Computed values

Calculations on the reaction Al(CH3)2Cl* → Al(CH3)Cl* + CH3* on Al-terminated θ-CuAl2(001) precovered with 15.7 Al per nm² (1.46 nm² cell) with rev-vdW-DF2 (remark: this method missed its lab check on clean surfaces' barriers) yield an activation energy from the adsorbed reactant of 0.20 eV, an energy of the activated complex relative to the reactant in the gas phase of -0.99 eV and a transition-state destabilization relative to the clean surface, both energies referenced to the gas (positive = less stable) of -0.01 eV.